With PBEsol on HSE06 geometries, we obtain for interstitial Cu in α-Al2O3 (R-3c) (charge +2, spin 1/2, about Ci symmetry, nucleus: Al with 6 O at 1.81 to 1.99 Å and 1 Cu at 2.25 Å, 2.25 Å from the atom with the most spin, mean of 2 alike) a ²⁷Al quadrupolar coupling constant of -2.14 MHz and a ∫(ρ↑ − ρ↓) dV over the atom's Voronoi cell of -0.003 electrons.
Calculations on wurtzite-type AlN containing Zr at 6.25% of cation sites and charge-balancing cation vacancies at 2.08% of cation sites ((0001) film, -2% biaxial strain, one Al₄₄Zr₃N₄₈ SQS) with r2SCAN+rVV10 yield a Q_Bader(Al), mean of 2.50 e, a Q_Bader(Zr), mean of 2.29 e and a Q_Bader(N), mean of -2.44 e.
With RPBE//r2SCAN+rVV10, we obtain for the etch step (*O)3Si(CH3) + HF(g) + NH3(g) → (*O)2SiF(CH3) + *OH + NH3(g) (HF breaking the Si-O back bond, with NH3 as the proton's relay) on a-SiO₂ (4.1 Si-CH₃/nm²) (initial coordination shell of the reacting Si: 3 O at 1.62, 1.64 and 1.67 Å plus 1 C at 1.85 Å, scissile bond 1.62 Å, supercell area 1.45 nm²) (remark: r2SCAN+rVV10 missed its lab check on barriers; may include the release of crowding strain; one patch of a glass that a learned potential made; one site of one small amorphous model) a reaction barrier measured from the adsorbed initial state of 0.91 eV, an energy of the transition state with respect to the infinitely separated reactants of 0.35 eV and a reverse barrier height measured from the adsorbed product state of 0.47 eV.
Calculations on the aqueous cleavage of the Si-C bond of Si(OH)3-C≡CH (a cluster model of a low-k film, as made or after a plasma) by acid hydrolysis with H3O⁺ (3 additional explicit water molecules, 1 M etchant, associative mechanism) with ωB97M-V/C-PCM//B3LYP-D4 (remark: this method missed its lab check; probably too high, as the hydronium must stay beside the bond) yield a reactant-complex free energy at 25 °C, referenced to the free reactants of 30.4 kJ/mol, a G(TS1) − G(separated reactants) for Si–O formation at 25 °C of 86.7 kJ/mol, a G(adduct intermediate) − G(separated reactants) at 25 °C of 87.0 kJ/mol, a Gibbs free energy change from the separate reactants to transition state 2 (Si–C bond rupture with 3 H transfers) at 25 °C of 155.5 kJ/mol and a Gibbs free energy of the product complex relative to the separated reactants at 25 °C of -19.0 kJ/mol.
With rev-vdW-DF2, we obtain for NH₂/RuSi(110), CsCl-type, Ru/Si-terminated surface (A = 0.97 nm²) (remark: not checked against measurements) an E_f per adsorbate at 14.4 nm⁻² (average, referenced to NH₃(g) and H₂(g)) of 0.28 eV.
With transition-state theory on optB88-vdW//r2SCAN+rVV10 (no better than guessing on published processes), we obtain for the initial uptake of MoO2Cl2 after the inhibitor (dimethylamino)trimethylsilane (100 Pa; a layer with a one-molecule gap in each cell wherever it stays) on bare Mo(110) surface relative to amorphous InGaZnO₄ with 6.9 OH nm⁻² (under 10 Pa of precursor) (remark: r2SCAN+rVV10 missed its lab check on sticking probabilities; first steps on ideal surfaces, not a film's selectivity; one patch of a glass that a learned potential made; the limits are for a further step that takes 1 s or no time; the slab has a lower form; this approach missed its lab check on selectivity; uptake on InGaZnO4 is rough; uptake on Mo(110) may be too high) a lower bound on the uptake rate on Mo(110) relative to that on InGaZnO₄ at 250 °C, as log10 of 0.0, a lower bound on the uptake rate on Mo(110) relative to that on InGaZnO₄ at 400 °C, as log10 of 0.0, an upper limit of the common logarithm of the uptake rate on Mo(110) divided by that on InGaZnO₄, 250 °C of 1.7 and an upper limit of the common logarithm of the uptake rate on Mo(110) divided by that on InGaZnO₄, 400 °C of 5.1.
Calculations on H-adsorbed W(110) (θ = 1.2 H/nm², initially adsorbate-free surface) (cell area 0.85 nm²) with r2SCAN+rVV10 yield a number of broken back bonds per cell of 0.0.
With r2SCAN+rVV10, we obtain for an α-phase In₂Se₃ monolayer (at +2% biaxial strain, uniform polarization reversal at fixed lattice, starting with the fourfold metal below and sixfold above, s is the path length over all atoms) (remark: not checked against measurements) an electrostatic potential difference Δφ at reaction coordinate s = 0.27 Å, vacuum above minus below of -1.33 V, an electrostatic potential difference Δφ at reaction coordinate s = 0.55 Å, vacuum above minus below of -1.28 V, an electrostatic potential difference Δφ at reaction coordinate s = 0.83 Å, vacuum above minus below of -1.21 V, an electrostatic potential difference Δφ at reaction coordinate s = 1.12 Å, vacuum above minus below of -1.12 V, an electrostatic potential difference Δφ at reaction coordinate s = 1.4 Å, vacuum above minus below of -0.97 V and an electrostatic potential difference Δφ at reaction coordinate s = 1.69 Å, vacuum above minus below of -0.79 V.
With r2SCAN+rVV10//rev-vdW-DF2, we obtain for the reaction SiH2F* → SiHF* + H* on Si-terminated Mo5Si3(110) (remark: not checked against measurements) a surface reaction energy ΔE, each adsorbate in its own cell of -0.01 eV.
With HSE06 hybrid DFT, we obtain for C-vacancy-assisted migration of C-site N in 4H-SiC (P6₃mc) (path: the lowest for long-range travel within one plane, charge +2) (remark: a rival form or path lies close; the pair may not be bound; the supercell may bias an open shell's anisotropy; not checked against measurements) a lowest principal component of the activation elastic dipole tensor, transition state minus the orientation average of the ground state (positive if the crystal expands) of -9.0 eV, an intermediate principal value of the saddle-point elastic dipole tensor relative to the orientation-averaged ground state (positive = expansive) of 1.6 eV and a ΔP_max, largest principal elastic dipole of the transition state after subtracting the orientation-averaged ground-state dipole (positive for dilatation of the crystal) of 24.0 eV.
Calculations on Al on Zr's site in monoclinic ZrO2 (P21/c) (charge -1, no free-carrier scattering, 1e20 defects/cm³, averaged over directions) with HSE06 (partly with r2SCAN force constants) + T-matrix and Boltzmann transport (remark: the same calculation in r2SCAN missed its lab check on dopants that give free carriers; the defect's scattering is probably a little low; the host's anharmonic force constants fit less well than usual) yield a lattice thermal conductivity at 300 K with defect scattering from force-constant changes only of 9.16 W m⁻¹ K⁻¹.
Calculations on the reaction SiHF2* → SiF2* + H* on Ru(0001) with harmonic transition-state theory on r2SCAN+rVV10//rev-vdW-DF2 (remark: the same calculation in rev-vdW-DF2 missed its lab check on barriers) yield a log10 k_b (s⁻¹ per site, unit coverages) at 300 °C of 12.6.
With GGA-PBEsol, we obtain for Sb_6/β-Mo₂N(001) (bare surface) (minimum-energy piled-up or vertical arrangement) a smallest Sb-Sb separation within the cluster of 2.77 Å, a closest contact with a surface Mo atom of 2.82 Å, an overall charge state of the cluster from Bader charge analysis of -1.03 e, a Hirshfeld-partitioned net spin moment on the supported cluster of 0.0 μB and a cluster–substrate binding energy excluding the relaxation of the detached cluster (positive = bound) of 14.86 eV.
Calculations on the elementary step SiHF₂* + * → SiHF* + F* on Ir(111) with RPBE//rev-vdW-DF2 (remark: not checked against measurements) yield a surface reaction energy ΔE, each adsorbate in its own cell of 1.11 eV.
With harmonic transition-state theory on rev-vdW-DF2, we obtain for the splitting of adsorbed CH₃CH into adsorbed CH₂CH and one hydrogen adatom on the silicon-terminated (210) face of TiSi (axis lengths b < c < a) (remark: this method missed its lab check on barriers) a log10(k_f/s⁻¹) at 200 °C of 7.6, a log10(k_f/s⁻¹) at 300 °C of 8.5, a log10(k_f/s⁻¹) at 400 °C of 9.2 and a log10 k_b (s⁻¹ per site, unit coverages) at 300 °C of 11.0.
With r2SCAN meta-GGA, we obtain for a complex of C at a substitutional site and a N interstitial in Si-I (charge -1, Cs symmetry, local vibrational mode: the 4th highest of 5) a fractional contribution of the defect's carbon atom to the kinetic energy of the mode of 0.78, a fraction of the mode's kinetic energy on a Si atom 1.63 Å from the defect's N atom of 0.11, a fraction of the mode's kinetic energy on a Si atom 1.94 Å from the defect's C atom of 0.04, a squared amplitude of the normalised mass-weighted eigenvector on a Si atom 2.02 Å from the defect C, larger of 2 such values of 0.02, a squared amplitude of the normalised mass-weighted eigenvector on a Si atom 2.02 Å from the defect C, smaller of 2 such values of 0.02 and an angle between ⟨100⟩ and the displacement of the defect C atom of 21 °.
With r2SCAN+rVV10, we obtain for the etch step *TaOF2 + *F → TaOF3(g) (the Ta is an adatom, and takes F from the terrace) on Ta(110) with 0.8 F/nm² on the terrace (cell area 1.23 nm²) (remark: not checked against measurements; a higher saddle may lie on the way; its electronic state is in doubt) an activation barrier of 0.69 eV and an E_a,rev (from the adsorbed products) of 0.21 eV.
With ωB97M-V//PBE0-D3(BJ), we obtain for the gas-phase reaction AlMe2(GeH3) → AlMe2 + GeH3 (remark: not checked against measurements) a BDE at 298 K of 292.3 kJ/mol, a Gibbs free energy of reaction at 298 K and 1 bar of 254 kJ/mol, a Gibbs free energy of reaction at 500 K and 1 bar of 226 kJ/mol and a Gibbs free energy of reaction at 700 K and 1 bar of 199 kJ/mol.
With optB88-vdW//rev-vdW-DF2, we obtain for CH₃C(CH₂)(CH₃)N adsorbed on the nitrogen-terminated (10-11) face of epsilon-phase TaN (remark: the same calculation in rev-vdW-DF2 missed its lab check) a formation energy (gas-phase references: CH₄, NH₃, H₂) of 0.86 eV.
With GGA-PBEsol, we obtain for MoSi₂ (molybdenum silicide) (I4/mmm) (C11b-type, sheared along [100] on the (001) plane, remaining stresses relaxed to zero) a Cauchy shear stress τ under 21% shear deformation of 35.1 GPa, a Cauchy shear stress τ under 24.5% shear deformation of 36.4 GPa, a Cauchy shear stress τ under 26.2% shear deformation of 35.4 GPa and a Cauchy shear stress τ under 28% shear deformation of 31.7 GPa.
With ωB97M-V//PBE0-D3(BJ), we obtain for gaseous [Cu(OtBu)]2 a spin multiplicity of the ground state of 1.
Calculations on interstitial P in zinc blende GaP (F-43m) (charge 0, spin 1/2, about Cs symmetry, nucleus: Ga with 4 P at 2.36 to 2.37 Å, 5.42 Å from the atom with the most spin, mean of 2 alike) with HSE06 hybrid DFT (remark: the isotropic part lacks core polarization) yield a smallest-magnitude principal value of the ⁶⁹Ga hyperfine tensor of 20.6 MHz, an intermediate-magnitude principal value of the ⁶⁹Ga hyperfine tensor of 20.8 MHz and a principal value of A(⁶⁹Ga) with the greatest magnitude of 29.6 MHz.
With r2SCAN on HSE06 geometries, we obtain for a S substitutional on N in β-Si₃N₄ (P6₃/m) (charge -2, spin 1/2, on the N site with 3 Si at a mean 1.74 Å, about C1 symmetry, nucleus: Si with 4 N at 1.69 to 1.75 Å, 5.46 Å from the atom with the most spin) (remark: this charge is never the stable one; the isotropic part lacks core polarization) a ²⁹Si isotropic hyperfine coupling constant of -20.1 MHz and an anisotropic HF interaction constant b for ²⁹Si (defined by A∥ = a + 2b) of -1.13 MHz.
With HSE06 on r2SCAN geometries, we obtain for a Ga atom (bonded to 4 O at 1.80 to 1.90 Å) in a-InGaZnO (In:Ga:Zn = 3:1:1) (quenched, defect-free, sample ID 3) (remark: such values missed their lab check; a learned potential made the glass) a C_Q(⁷¹Ga) of -16.3 MHz.